Formula; Case; Functional; Remark; Hf 4f7/2 core-level binding energy (CLBE, from the surface's pre-adsorption vacuum level, aligned to one measured peak) [eV]
OH-terminated m-HfO2(-111) (terminal OH: 2.3 nm⁻², bridging OH: 2.3 nm⁻²); "surface Hf atom (bonded to 6 O, and to P of the adsorbate; 1.8 Å below the adsorbate-free surface's top heavy atom) beside intact adsorbed PH3, adsorbate coverage of 0.76 per nm²"; r²SCAN ΔSCF on r²SCAN+rVV10 geometries; "its lab check passed, but had no case like this; its calibration, in a metal, may not carry over; less sure for a transition metal in a compound"; 21.41